Computed values

When NiCoHfSc in F-43m, cubic is calculated with r2SCAN, the average DOS within approximately ±0.2 eV of the Fermi level is 0.798 states/eV per atom and the average band velocity magnitude at EF is 4.237 10⁵ m/s.